1. Sn4S7Te [Pm], neutral S-on-Sn antisite (site 1 of 4), 24-atom cell: r²SCAN+D3(BJ) average outward movement of the atoms coordinating the defect site -0.003 Å, largest displacement magnitude among host-lattice atoms 0.455 Å
2. SrZnSi(112̄0) surface [P6₃/mmc], d_slab = 6.4 Å: r²SCAN+D3(BJ) density of electronic states g(E) within roughly 0.2 eV on either side of the Fermi level 0.394 states/eV per atom
3. Sc₈SnGe₃N₂ [Amm2]: hybrid DFT (HSE06) calculated bandgap 0.00 eV
4. NbWS3Se [Pm], sheet, 2 layers: rVV10 cleavage energy 0.53 J m-2
5. MgCdS2 [Pmmn]: CAM-B3LYP+SOC calculated largest spacing between adjacent energy levels near the Fermi level 4.842 eV, calculated ε(lowest unoccupied) − ε(highest occupied) 4.842 eV
6. Sn₂HgBi₂(001) surface [P1̄], d_slab = 23.0 Å: hybrid DFT (HSE06) electron work function 4.17 eV
7. YRhAu₂ [I4/mmm], neutral antisite Au on the Rh sublattice, 36 atoms per supercell, pure elements as reference: r²SCAN+SOC (remark: doubtful: it includes the strain energy of another functional's geometry) defect formation enthalpy ΔHf -0.36 eV
8. plutonium dodecaboride (PuB₁₂) [Fm3̄m], (001) surface plane, d_slab = 11.1 Å: DFT (LDA) electron work function 5.31 eV
9. ordered Ta₀.₂Nb₀.₈(001) surface [I4/m], d_slab = 9.8 Å: DFT-PBEsol electron work function 3.68 eV
10. ordered GaTe₀.₃₇₅Se₀.₆₂₅ [Cm], 2D form, number of layers: 1: r²SCAN+D3(BJ) average nearest-neighbor distance 2.481 Å, thickness t measured between outermost atomic centres 4.950 Å, unit-cell parameter a 3.888 Å, cell length b 13.40 Å
11. ramsdellite TiO2 [Pnma], La substituting for Ti, 1 in 8: optPBE-vdW (remark: doubtful) calculated largest spacing between adjacent energy levels near the Fermi level 1.922 eV [observed: undoped TiO2 (anatase, I41/amd): band gap 3.29 eV]
12. Sn₂Zr₃Se₈ [C2/m]: PET-OMAD-S (machine-learned potential) (remark: without LO-TO splitting) highest Γ-point phonon frequency 244 cm⁻¹
13. Cu2PdSiTe4 [I-42m], neutral Cu-on-Si antisite, 32-atom cell, from the pure elements: PET-OMat-S (machine-learned potential) defect formation enthalpy ΔHf 0.36 eV
14. Zn2PBr [P-4m2], neutral P-on-Zn antisite, 32-atom cell: DFT (r2SCAN) average outward movement of the atoms coordinating the defect site -0.048 Å, largest displacement magnitude among host-lattice atoms 0.439 Å
15. Al8Si [I4/mmm], (101) surface, 3.6 Å film: hybrid DFT (HSE06) calculated bandgap 0.00 eV
16. ScGa4Al3N8 [Cm], neutral Al vacancy (site 1 of 3), 32-atom cell, from the pure elements: r²SCAN+D3(BJ) (remark: doubtful: the cell, or its vacuum, may be too small for this result) defect formation enthalpy ΔHf 9.06 eV